First-principles data

Crystal & Symmetry & Case & Theory & Remark & Result \\
\hline
SiFI surface species on an WSi2(112) slab (tetragonal, Si-terminated) & - & - & rev-vdW-DF2 & - & net Bader charge on the adsorbate -0.06 e; work function change on adsorption (one adsorbate per 1.24 nm²) 0.25 eV; highest harmonic wavenumber of the adsorbate 805 cm-1 \\
surface of dried amorphous SiO2, with exposed Si atoms under strain and 1.4 free OH per square nanometre & - & C atom (bonded to 3 H and C; 2.8 Å above the adsorbate-free surface's top heavy atom) of intact adsorbed SiMe3(NEt2), coverage 0.69 per nm² & r2SCAN+rVV10 & one small patch, and a learned potential made the glass; the surface is metastable, as it has a lower form & bond length C-H 1.09 Å; bond length C-C 1.52 Å \\
the gas-phase dissociative electron attachment e⁻ + As(vinyl) → As⁻ + C2H3 & - & - & r2SCAN-D4//ωB97X-D3(BJ) & not checked against measurements & thermochemical threshold energy at 0 K 2.01 eV \\
organosilicate glass (SiCOH) with one methyl group to three Si (modelled as Si30C10O55H30) & - & one He atom, at one cell's bottleneck, in a ring of 9 Si and 9 O atoms, centred 2.13 Å from the nearest atom of the undisturbed glass, closest contact He to H 2.21 Å, at the transition state & r2SCAN+rVV10 & the glass is a bond-switching model; the top is approximate, as no saddle converged & harmonic wavenumber of the guest with the glass held still (highest mode) 270 cm-1; harmonic wavenumber of the guest with the glass held still (2nd highest mode) 240 cm-1 \\
YPd5Al2 & I4/mmm & r2SCAN structure & HSE06 + Boltzmann transport with a constant mean free path & the same calculation in r2SCAN missed its lab check; the mean Hall coefficient's sign depends on the scattering that is assumed; so anisotropic that a polycrystal's value can lie far from the mean & ordinary weak-field Hall coefficient at 295 K (negative if electron-like) (field along a) -0.181 ×10⁻¹⁰ m³/C; ordinary weak-field Hall coefficient at 295 K (negative if electron-like) (field along c) 2.22 ×10⁻¹⁰ m³/C; ordinary weak-field Hall coefficient at 295 K (negative if electron-like) (averaged over directions) 0.620 ×10⁻¹⁰ m³/C \\
(0001) face of ruthenium with 25% of its hcp hollows filled by oxygen in a 2×2 superstructure & - & surface Ru atom (bonded to O and 9 Ru, and to C of the adsorbate; 1.0 Å below the adsorbate-free surface's top heavy atom) beside the adsorbed product of the step Ru(EtCp)2 → C14H17Ru* + H* (Ru(EtCp)2 dissociates at a C-H bond of an ethyl's CH3), coverage 0.99 per nm² & PBEsol ΔSCF on r2SCAN+rVV10 geometries & its lab check passed, but had no case like this; the product may have lower forms & core-level Ru 3d5/2 binding energy (from the Fermi level, calibrated to one measured line) 280.18 eV; core-level Ru 3d5/2 binding-energy shift (relative to the substrate's own line) 0.18 eV \\
extra H atom at an interstitial site near the amorphous Al2O3/amorphous SiO2 interface & - & 3.5 Å into the amorphous SiO2 from interface 2, bonded to 1 O at charge +1, bonded to 2 Al at charge -1 & DFT-r2SCAN & one site in one model; a metastable level in HSE06; not converged with the cell's size; its depth differs with its charge; the same calculation in HSE06 missed its lab check & transition level above valence band of amorphous Al2O3 (+1/0) 4.25 eV \\
•Si≡N3 defect near the interface of Si3N4 on polar-face Al0.25Ga0.75N & - & 5.1 Å into the amorphous Si3N4 from interface 2, the N face, (000-1), of Al0.25Ga0.75N against Si3N4, total charge 0, reaction: Si• + HF → Si-F + H & RPBE & one path at one site in one model; a higher saddle may be missing; more than one step, with one saddle converged; not checked against measurements & energy of the transition state relative to the neutral dangling bond alone and HF in the gas 0.66 eV \\